Calculated properties

When a Ga atom (bonded to 4 O at 1.82 to 1.88 Å) in amorphous InGaZnO4 (cooled at 3 K/ps) (defect-free, quenched sample 7) is calculated with r²SCAN (remark: such values missed their lab check; a learned potential made the glass), the gallium-71 quadrupolar coupling C_Q is 23.9 MHz and the η_Q is 0.16. We ran r²SCAN on SiGe (F-43m) with a substitutional indium concentration of 1.5×10²¹ cm⁻³ (6.25% of the germanium sublattice) (ordered alloy, periodically repeated neutral dopants, lattice constants fixed at the undoped r2SCAN values, no SOC) (remark: not checked against measurements) and found that its position of the L conduction-band minimum relative to E_c before doping is 0.421 eV. When the intermediate in the aqueous cleavage of the Ti-N bond of Ti(OH)3-NHTi(OH)3 (a cluster model of the oxidised surface of a nitride of Ti) by NH3 (3 further explicit waters, etchant at 1 mol/L, a path on which the metal first binds the new group; at this point: with the bond whole and a new group other than water on the metal) is calculated with ωB97M-V/SMD//B3LYP-D4, the Ti(central)–N(leaving) Wiberg index is 0.47, the IAO charge on the central Ti atom is 1.50 e and the leaving N atom charge (IAO) is -0.94 e. We ran PBEsol on rescaled r2SCAN geometries on a free-standing [100] NW (diameter 1.02 nm) of NbAs [I41md, No. 109] (wire stoichiometry Nb8As8, 16 atoms in the 1D unit cell) (remark: partly reconstructed from the ideal cut) and found that its maximum atomic magnetic moment is 0.82 Bohr magnetons, its min. on-site moment μ_min (negative if antiparallel to μ_max) is -0.03 Bohr magnetons and its summed site magnetic moments Σm_i per 16-atom cell is 1.53 Bohr magnetons.